Q: What does HSE12 give for the (001) facet of cobalt phosphoselenide (CoPSe) (Pbca) (t_film = 16.6 Å)?
A: The calculated electronic band gap is 1.48 eV.

Q: What does PBEsol give for Li2Hf3ZrN6 (Cm) (remark: doubtful: it relaxed to a cell whose proportions differ from the given one's by over 8%)?
A: The calculated electronic band gap is 1.82 eV.

Q: What does r²SCAN+SOC give for the Ni3Sn-type AlLa₃ (0001) surface (t_film = 13.4 Å)?
A: The calculated electronic band gap is 0.00 eV.
Experimentally, bulk AlLa3 (P63/mmc) has a band gap of 0 eV (a metal, no gap).

Q: What does HSE06 give for the GaHgSbTe (112̄0) surface (R3m) (t_film = 4.4 Å)?
A: The calculated electronic band gap is 1.84 eV.